Computed values

Calculations on a tantalum substitutional on zinc (TaZn) in ordered inverse spinel Zn$_2$SnO$_4$ [P4$_1$22, no. 91] (substitutional site 4a, coordination number 6 with O ligands, mean bond length at the site 2.13 Å) with r2SCAN yield a nearest-neighbour Ta–O distance, charge state +3 of 1.91 Å, a Δr(Ta) from the lattice site, q = +3 of 0.07 Å, a nearest-neighbour Ta–O distance, charge state +2 of 2.00 Å and a Δr(Ta) from the lattice site, q = +2 of 0.01 Å.

Calculations on the reaction Sb(CH3)3(g) → Sb(CH3)2* + CH3* (dissociative adsorption; Sb(CH3)2 goes to the P atom and CH3 to the In atom) at two bonded surface atoms (bare In and bare P) on adsorbate-free InP(110) (slab area 1.47 nm² per cell) with transition-state theory on r2SCAN+rVV10 (remark: this method missed its lab check on barriers; a higher saddle may lie on the way) yield a log10 of the pseudo-first-order rate constant (s⁻¹) for reaction of a free site with the gas at 1 Torr and 400 °C of -5.8, a log10 of the pseudo-first-order rate constant (s⁻¹) for reaction of a free site with the gas at 1 Torr and 550 °C of -4.6, a log10 of the pseudo-first-order rate constant (s⁻¹) for reaction of a free site with the gas at 1 Torr and 700 °C of -3.7, a common logarithm of the rate coefficient in s⁻¹ for reaction from the adsorbed state at T = 400 °C of -2.1, a common logarithm of the rate coefficient in s⁻¹ for reaction from the adsorbed state at T = 550 °C of 0.5 and a common logarithm of the rate coefficient in s⁻¹ for reaction from the adsorbed state at T = 700 °C of 2.3.

Calculations on an O atom (of a hydroxyl; neighbours Ga at 2.11 Å (which has 6 O), In at 2.27 Å (6 O), In at 2.57 Å (6 O); H at 0.974 Å; 0.97 Å from the defect) at interstitial H (charge +1; as a hydroxyl; nearest metals Ga at 2.4 Å, In at 2.6 Å, In at 2.7 Å, In at 2.8 Å and In at 3.1 Å) in a-In-Ga-O (cation ratio In:Ga = 3:1) with HSE06 on r2SCAN geometries (remark: such values missed their lab check; a learned potential made the glass) yield a ¹⁷O quadrupole coupling C_Q (eQV_zz/h) of -5.84 MHz and a quadrupolar asymmetry parameter η$_Q$ of 0.32.

With HSE06-D3(BJ)//r2SCAN+rVV10, we obtain for the etch step (*Ge)GeF3 + F(g) → *Ge• + GeF4(g) (F• breaking the last Ge-Ge back bond; once the site has reacted with 2 F2) on Ge(111), with one F on each top Ge atom (1.25 nm² cell) (remark: not checked against measurements; an adsorbed atom starts beneath the surface) an energy of reaction between the separated reactants and the separated products of -3.12 eV.

Calculations on Co(CH$_2$CHCH$_2$)(CO)$_3$* → Co(CH$_2$CHCH$_2$)(CO)$_2$* + CO* on Si-terminated CoSi$_2$(111) with 6.1 CH$_2$CHCH$_2$ nm⁻² preadsorbed (cell cross-section 1.49 nm^2) with harmonic transition-state theory on RPBE//rev-vdW-DF2 (remark: the surface itself rearranges; a lower path may have been missed; may be too fast, as any rise to the separated fragments isn't counted) yield a log10 of the reactive sticking coefficient at 300 °C, neglecting site blocking by the layer of -14.3.

With r2SCAN, we obtain for crystalline silicon (Fd-3m) doped to 1.5×10²¹ cm⁻³ with substitutional zinc (3.12 atomic percent) (non-SOC calculation, ordered array of neutral impurities, host at its undoped r2SCAN lattice constants) (remark: the same calculation in HSE06 missed its lab check) a computed change in the gap between the host-like VBM and CBM on doping of -0.277 eV.

With r2SCAN+rVV10, we obtain for an adsorbed Ag3 cluster on the basal plane of monolayer 1T-SnS$_2$ (not reacted with the substrate) (remark: this method missed its lab check) an E$_{upright}$/heaped − E$_{flat}$ of -0.41 eV.

Calculations on the aqueous cleavage of the Si-Si bond of SiF$_2$-Si on an edge of a ten-atom silicon cage capped with H, as on a (100) face (a cluster model of silicon), by F⁻ with NH$_4$⁺ (reactants plus 3 explicit H2O, preformed etchant complex conc. 1 M, associative mechanism) with LC-ωPBE-D3(BJ)/SMD//B3LYP-D4 (remark: this method missed its lab check; in ωB97M-V/SMD it lies below a neighboring minimum, so is no barrier from that side) yield a ΔG‡ for Si-O bond formation via TS3 measured from the separated reactants at 25 °C of 63.5 kJ/mol.

With r2SCAN+rVV10, we obtain for a (001) superlattice of perovskite BaTiO3 and BaSnO3 (3 and 1 cation planes in turn, stress-free, space group Amm2) (remark: not checked against measurements) a VBM O fraction of 0.99, a titanium character of the conduction-band-edge states of 0.69, a tin character of the conduction-band-edge states of 0.15 and an oxygen character of the conduction-band-edge states of 0.14.

Calculations on the indium–tantalum complex (InHf–TaHf) in monoclinic HfO$_2$ (charge +1, spin 1/2, about C1 symmetry, nucleus: O with 1 Ta at 2.03 Å, 1 Hf at 2.04 Å and 1 In at 2.11 Å, 2.81 Å from the atom with the most spin) with r2SCAN on HSE06 geometries yield a ¹⁷O NQCC of 1.29 MHz and a local spin population from Voronoi analysis of 0.026 electrons.

Calculations on [Co(C$_2$H$_7$NO)$_2$(H$_2$O)$_2$]³⁺ dissolved in water (octahedral, singlet, ligand bound by 2 alcohol OH and 2 amine N, protonated at coordinated alcohol O ×2; ligand, in any protonation state: ethanolamine) with B3LYP-D4/C-PCM with no outer waters yield a shortest bond length from Co to the ligand's alcohol OH of 1.920 Å, a longest bond length from Co to the ligand's alcohol OH of 1.952 Å, a r(Co–N_amine) of 1.928 Å, a distance from Co to the nearest coordinated water oxygen of 1.927 Å and a d$_{max}$(Co–OH2) of 1.967 Å.

With r2SCAN, we obtain for an O atom (bonded to 1 In, 1 Ga and 1 Zn; 3.27 Å from the defect) at an O vacancy (charge +2; the missing O was bonded to 1 In and 3 Zn; nearest metals Zn at 1.8 Å, Zn at 2.0 Å, Zn at 2.2 Å, In at 2.4 Å and Ga at 3.5 Å) in amorphous multicomponent oxide with In, Ga and Zn cations in a mole ratio of 1:1:4 (remark: not checked against measurements; a learned potential made the glass; without the cell's charged background, about 0.2 eV higher per unit of positive charge; with the core hole its sign may differ) an O 1s binding energy shift in the initial-state approximation, relative to the O mean in the pristine film of -0.42 eV and an initial-state O 1s core-level binding energy shift relative to the same atom in the defect-free structure of 0.18 eV.

With RPBE on r2SCAN geometries, we obtain for phosphorus interstitial in amorphous Ni$_{60}$Nb$_{40}$ (relaxation started from the biggest holes in the network, averaged over sites) (remark: the same calculation in r2SCAN missed its lab check; a learned potential made the glass; single hops understate the barrier to diffusion) a minimum migration energy for one hop of 0.99 eV.

With r2SCAN+rVV10, we obtain for single V atom on freestanding 1H-MoTe$_2$ monolayer with one Te vacancy in the top Te layer (adsorption from the upper side, relaxed) (remark: this method missed its lab check) a z − z$_{mid}$, with z$_{mid}$ the mid-plane of the sheet of 1.80 Å.

Calculations on a surface Pt atom (bonded to 9 Pt, and to Si of the adsorbate; 0.2 Å above the adsorbate-free surface's top heavy atom; one of 4 alike) beside reacted Si2Cl6 (split into Cl3Si (on Pt), Cl2Si (on Pt) and Cl (on Pt)) on bare Pt(111) (coverage 0.94 per nm²) with RPBE ΔSCF on r2SCAN+rVV10 geometries (remark: its lab check passed, but had no case like this; other products may be lower) yield a Pt 4f7/2 core-level binding energy relative to E$_F$ (calibrated against one experimental peak) of 71.40 eV and a Pt 4f7/2 BE shift from the substrate signal of 0.34 eV.

Calculations on a surface O atom (bonded to 3 Al; 2.5 Å below the adsorbate-free surface's top heavy atom; one of 2 alike) beside reacted HfCl4 (split into Cl3Hf (on F) and Cl (on Al)) on fluorinated α-Al2O3(1-102), with 8.2 terminal F and 8.2 bridging F per nm² (coverage 0.82 per nm²) with r2SCAN on r2SCAN+rVV10 geometries (remark: the surface is metastable, as it has a lower form; other products may be lower) yield a ground-state QTAIM charge of O of -1.63 e and a Bader charge on core-ionised O, counting the hole's positive charge of -0.91 e.

With RPBE//r2SCAN+rVV10, we obtain for the reaction Ga* + 3 F* + CH3OH(g) → Ga vacancy + GaF2(OCH3)(g) + HF(g) at a top Ga atom (originally bonded to 6 F) on sixfold-coordinated site on GaF$_3$(01-12) (2.01 nm^2 surface supercell) (remark: r2SCAN+rVV10 missed its lab check on which materials etch) an energy change of the overall reaction per etched atom of 2.31 eV.

With r2SCAN+rVV10, we obtain for the band of the O-H stretch of hydrogen-bonded OH bonded to Ge (mixed with the O-H stretch of hydrogen-bonded OH bonded to Si; the lower in wavenumber of 2 such; one mode per cell) at the reacting site before the step Ge-O-H* + HfCl4 → Ge-O-HfCl3* + HCl (earlier: GeCl4 binds at O-H and loses Cl as HCl, then H2O replaces the grafted group's Cl with OH, releasing HCl (three times)) on α-cristobalite SiO2(101) with 4.9 single silanols per nm² (1.6 nm² cell) (remark: such values missed their lab check in r2SCAN+rVV10) a harmonic frequency of 3361 cm^-1 and a harmonic wavenumber after deuteration (H → D) of 2451 cm^-1.

With PBEsol + non-self-consistent spin-orbit coupling on rescaled r2SCAN geometries, we obtain for a freestanding (001) thin film (t = 0.66 nm) of tetragonal Al$_3$Hf [I4/mmm, no. 139] (D0₂₂ structure, 3 atomic layers, Al-terminated on both faces, 300 K, current along [010]) (remark: not checked against measurements) a ballistic conductance per unit width of 4.97 G₀/nm, a ballistic conductance per unit cross-sectional area of 0.580 ×10¹⁵ S/m², a specific ballistic conductance (G/A) divided by its bulk value of 1.13 and a conductivity relative to bulk at the same constant relaxation time of 0.905.

Calculations on the surface reaction HCOOH_ads → CHOH_ads + O_ads on Mo(110) with 4.5 × 10¹⁴ cm⁻² of preadsorbed N(CH$_3$)$_2$ (cell cross-section 1.12 nm^2) with rev-vdW-DF2 (remark: this method missed its lab check on clean surfaces' barriers; the layer rearranges into a higher form than its reference, and a lower one may exist) yield a forward barrier E$_a$,fwd, referenced to the adsorbed reactant of 0.31 eV, an activation barrier for the back reaction starting from separately adsorbed products of 1.79 eV and a ΔE$_{TS}$ relative to the clean surface (gas-phase reference for both) of 0.67 eV.

With r2SCAN+rVV10, we obtain for a parallel bilayer of GaS with its upper layer shifted 5/12 of the cell's long diagonal from AbbA AbbA stacking (under a vertical pressure of 1 GPa, sites lettered from the bottom, anions in capitals, AbbA BccB is at 1/3) (remark: not checked against measurements) a relative energy (enthalpy) with respect to AbbA BccB stacking of 11.56 meV per unit cell, a spacing of the atomic planes bounding the van der Waals gap of 3.082 Å and a potential step (top vacuum minus bottom vacuum) of -10.5 mV.

With optB88-vdW//rev-vdW-DF2, we obtain for CH$_2$CHCH$_2$ adsorbed on Si-terminated IrSi(011) (axes b < a < c) precovered with 15.3 Si per nm² (cell cross-section 1.57 nm^2) (remark: the same calculation in rev-vdW-DF2 missed its lab check on clean surfaces; the surface itself rearranges; an adsorbed state may be short-lived; the layer is metastable) a ΔE$_{form}$ (ref. CH$_4$(g) and H$_2$(g)) of 1.72 eV and a change in adsorbate binding energy from the clean surface (positive = weakened, negative = strengthened) of -0.22 eV.

Calculations on an O atom (bonded to 1 In and 2 Ga; 2.68 Å from the defect) at an O vacancy holding two H (charge 0; as two H on metals; the missing O was bonded to 2 In and 2 Ga; nearest metals Ga at 1.6 Å, Ga at 1.9 Å, In at 2.9 Å, In at 3.4 Å and In at 3.5 Å) in amorphous multicomponent oxide with In, Ga and Zn cations in a mole ratio of 3:2:1 with HSE06 on r2SCAN geometries (remark: such values missed their lab check; a learned potential made the glass; includes a lasting rearrangement of the glass) yield a ¹⁷O quadrupole coupling C_Q (eQV_zz/h) of 4.69 MHz.

With r2SCAN+rVV10, we obtain for polar orthorhombic (Pca21) ZrO2 with Ti on 12.5% of the cation sites ((111) film at 0% biaxial strain, one quasi-random Zr28Ti4O64 cell, uniform polarization reversal with the polar and spacer layers swapping roles) (remark: not checked against measurements) a ferroelectric switching barrier of 31.4 meV per formula unit, an E$_{reversed}$ − E$_{initial}$ (dopants fixed in place) of -0.6 meV per formula unit, a P$_{sp}$ (half the switching charge along c) of 50.1 μC/cm2 and a P$_s$ along the film normal of 29.2 μC/cm2.

With DD-RSH-CAM, we obtain for a carbon substitutional on antimony (CSb) in monoclinic BiSbTe$_3$ [P2/m, no. 10] (atomically ordered alloy) (remark: this method missed its lab check) a most positive thermodynamically stable charge state of 1 e and a lowest thermodynamically stable charge state of -1 e.

Calculations on an O vacancy near the interface of amorphous HfO2 on monolayer MoS2 (5.0 Å into the amorphous HfO2 from interface 2, at a site bonded to 3 Hf, Fermi level at the VBM of monolayer MoS2, against O2 molecules) with r2SCAN+rVV10 (remark: one site in one model; the defect moves or rebonds away from this site; not converged with the cell's size; a lower structure may be missing; not checked against measurements) yield a formation energy of the defect with charge q = +2 of -0.50 eV.

With optB88-vdW, we obtain for trigonal HfS$_2$ [P-3m1, no. 164] (1T, shear along [-1100] on (0001), with the other stress components fully relaxed) (remark: the indices depend on the axes' setting, which may be turned 180° about c from the usual one) a shear stress based on instantaneous area at a shear strain γ of 1.4% of 0.14 GPa, a shear stress based on instantaneous area at a shear strain γ of 3.5% of 0.36 GPa, a shear stress based on instantaneous area at a shear strain γ of 7% of 0.67 GPa, a shear stress based on instantaneous area at a shear strain γ of 10.5% of 0.84 GPa, a shear stress based on instantaneous area at a shear strain γ of 12.2% of 0.86 GPa and a shear stress based on instantaneous area at a shear strain γ of 14% of 0.85 GPa.

Calculations on a surface Ta atom (bonded to 10 Ta, and to Si and Cl of the adsorbate; 0.1 Å above the adsorbate-free surface's top heavy atom; Ta-Ta 2.79 to 3.56 Å, Ta-adsorbate Si 2.50 Å, Ta-adsorbate Cl 2.54 Å) beside reacted SiHCl3 (split into ClSi (on Ta), H (on Ta) and 2 × Cl (on Ta)) on bare Ta(110) surface (surface concentration Γ = 0.81 nm⁻²) with r2SCAN on r2SCAN+rVV10 geometries (remark: other products may be lower) yield a ground-state QTAIM charge of Ta of 0.24 e and a Bader charge on core-ionised Ta, counting the hole's positive charge of -0.51 e.

Calculations on a C atom (in C4H10NSi; bonded to 2 H and Si, and to 3 Ti of the surface) of reacted SiMe2(NMe2)2 (split into C4H10NSi (on Ti), 2 × H (on Ti) and C2H6N (on Ti)) on bare Ti(0001) surface (surface concentration Γ = 0.84 nm⁻²) with PBEsol ΔSCF on r2SCAN+rVV10 geometries (remark: not checked against measurements; other products may be lower) yield a C 1s CLS (reference: C bonded to 3 H and Si in gaseous BDMADMS, adsorbate-free surface WF added) of -1.26 eV.

Calculations on a Ga atom (bonded to 1 O at 1.91 Å and 3 N at 1.92 to 1.96 Å; bonded to the added O; 1.6 Å into the GaN from the interface at the N face (000-1) of GaN) at an N dangling bond (backed by three Ga) with O in place of the N (charge 0; 1.2 Å into the GaN from the interface at the N face (000-1) of GaN) in a stack of Al$_2$SiO$_5$ film on the GaN(0001) substrate with HSE06 ΔSCF (remark: atoms' shifts narrowly missed their lab check; one small model of the interface) yield a change in the same atom's Ga 2p binding energy on introducing the defect of 0.20 eV.

With r2SCAN+rVV10//rev-vdW-DF2, we obtain for the reaction 1/2 [Cu(Me-amd)]2(g) + [Al(CH3)2Cl]2(g) → Cu(s) + Al(Me-amd)Cl2(g) + Al(CH3)3(g) + CH3(g) (Me-amd: N,N'-dimethylacetamidinate) (remark: this method missed its lab check, putting depositions too far uphill) an E$_{elec}$(products) − E$_{elec}$(reactants) of 0.88 eV, a reaction free energy at 200 °C with each gas at 1 bar of -0.53 eV, a reaction free energy at 300 °C with each gas at 1 bar of -0.79 eV and a reaction free energy at 400 °C with each gas at 1 bar of -1.06 eV.

With r2SCAN, we obtain for Cl$_{\mathrm{i}}$ diffusion in orthorhombic Ni$_2$Si [Pnma, no. 62] (highest saddle point for 3D diffusion, Cl coordinated by 5 Ni and 2 Si, host Ni displaced from lattice sites) (remark: rough, from a coarse k-mesh) a trace of the relaxation volume tensor of 25.5 Å3.